First-principles data

We ran r2SCAN+rVV10 on N on Se's site in rock-salt PbSe (space group Fm-3m) and found that its nearest-neighbour N–Pb distance, charge state -1 is 2.32 Å and its displacement of N from the lattice site in charge state -1 is 0.37 Å.